Calculated properties

Formula	Symmetry	Functional	Formation energy [eV per atom]
Hf3ZrO	Pm-3m, cubic	DFT-PBEsol	-1.10